Within rev-vdW-DF2, Al(C2H5) adsorbed on Al-terminated D023-ZrAl3(110) is found to have a shortest Al(adsorbate)–Al(surface) bond length of 2.56 Å, an Al–C bond length in the adsorbate of 2.00 Å, a C–H bond length in the adsorbate of 1.10 Å and a C–C bond distance in the adsorbate of 1.53 Å.